Calculated properties

compound	space group	theory	max. atomic moment [μ_B]	J$_s$ [T]	energy of the lowest non-ferromagnetic order relative to the ferromagnetic state [meV per magnetic atom]
BaNi3Se4	P2	r2SCAN	1.08	0.00	-35